Task: estimate the rev-vdW-DF2 result for an ordered monolayer of the carboxylic acid C12H24O2 (R-COOH → RCOO* + H*, R = undecyl, H* on a surface anion) on clean monoclinic HfO2(-111) (2.29 molecules per nm², 1 per cell) (remark: this kind of calculation missed its lab check; such tilts were far too large).
Answer: inclination of the molecular tails to the surface normal 67 deg

Q: What does rev-vdW-DF2 give for an ordered monolayer of the thiol C6H5F9S (R-SH → RS* + ½ H2, R = 1H,1H,2H,2H-perfluorohexyl) on adsorbate-free Mo(110) surface (2.38 molecules per nm², 1 per cell) (remark: this kind of calculation missed its lab check; such tilts were far too large)?
A: The inclination of the molecular tails to the surface normal is 66 deg.

Q: What does rev-vdW-DF2 give for an ordered monolayer of the phosphonic acid C8H19O3P (R-PO(OH)2 → RPO3H* + ½ H2, R = octyl) on bare W(110) (3.54 molecules per nm², 1 per cell) (remark: this kind of calculation missed its lab check; such tilts were far too large)?
A: The inclination of the molecular tails to the surface normal is 51 deg.

Task: estimate the rev-vdW-DF2 result for an ordered monolayer of the carboxylic acid C5H10O2 (R-COOH → RCOO* + H*, R = butyl, H* on a surface anion) on bare (0001)-oriented α-Al2O3 substrate (2.56 molecules per nm², 1 per cell) (remark: this kind of calculation missed its lab check; such tilts were far too large).
Answer: inclination of the molecular tails to the surface normal 113 deg

Task: estimate the rev-vdW-DF2 result for an ordered monolayer of the thiol C7H8S (R-SH → RS* + ½ H2, R = benzyl) on adsorbate-free Au(111) surface (3.43 molecules per nm², 1 per cell) (remark: this kind of calculation missed its lab check; without the metal adatoms that real thiolates bind; such tilts were far too large; without the herringbone reconstruction).
Answer: inclination of the molecular tails to the surface normal 50 deg